We ran r²SCAN+rVV10 on a shorted capacitor of polar (Pca21) Hf0.5Zr0.5O2 (001) between Ti-ended TiN(111) electrodes (8 cation planes thick, ordered alloy, rock-salt TiN strained to fit the film, abrupt single-domain model, polarization counted from cubic fluorite, with Sc in place of all the outermost cations and 1/2 O removed for each outermost cation at its top interface, polarized away from the top interface, planes counted from the interface that the polarization points away from) (remark: not checked against measurements; the film became distorted at an interface) and found that its polar cation–anion offset (out of plane, cation plane no. 2) is 0.27 angstrom, its polar cation–anion offset (out of plane, cation plane no. 3) is 0.21 angstrom, its polar cation–anion offset (out of plane, cation plane no. 4) is 0.21 angstrom, its polar cation–anion offset (out of plane, cation plane no. 5) is 0.21 angstrom, its polar cation–anion offset (out of plane, cation plane no. 6) is 0.21 angstrom and its polar cation–anion offset (out of plane, cation plane no. 7) is 0.14 angstrom. When a short-circuited Hf(0001)/ZrO₂(001)/Hf(0001) capacitor with a polar Pca2_1 film (8 cation planes thick, hcp Hf strained to fit the film, abrupt single-domain model, polarization counted from cubic fluorite, planes counted from the interface that the polarization points away from) is calculated with r²SCAN+rVV10 (remark: not checked against measurements), the polar cation–anion offset (out of plane, cation plane no. 2) is 0.27 angstrom, the polar cation–anion offset (out of plane, cation plane no. 3) is 0.28 angstrom, the polar cation–anion offset (out of plane, cation plane no. 4) is 0.28 angstrom, the polar cation–anion offset (out of plane, cation plane no. 5) is 0.28 angstrom, the polar cation–anion offset (out of plane, cation plane no. 6) is 0.27 angstrom and the polar cation–anion offset (out of plane, cation plane no. 7) is 0.19 angstrom. When a shorted capacitor of polar (Pca21) HfO2 (001) between Mo(110) electrodes (8 cation planes thick, bcc Mo strained to fit the film, abrupt single-domain model, polarization counted from cubic fluorite, with 1/2 O added and 1/2 H added for each outermost cation at its top interface, polarized toward the top interface, planes counted from the interface that the polarization points away from) is calculated with r²SCAN+rVV10 (remark: not checked against measurements), the polar cation–anion offset (out of plane, cation plane no. 2) is 0.27 angstrom, the polar cation–anion offset (out of plane, cation plane no. 3) is 0.28 angstrom, the polar cation–anion offset (out of plane, cation plane no. 4) is 0.28 angstrom, the polar cation–anion offset (out of plane, cation plane no. 5) is 0.28 angstrom, the polar cation–anion offset (out of plane, cation plane no. 6) is 0.28 angstrom and the polar cation–anion offset (out of plane, cation plane no. 7) is 0.29 angstrom.